Simulation summary

## triclinic Cd2SiGeP2As2 [P1, triclinic]
HSE06 results
energy of mixing ΔE_mix (reference states: CdSiPAs and CdGePAs, both in space group Cc): 0.082 meV atom⁻¹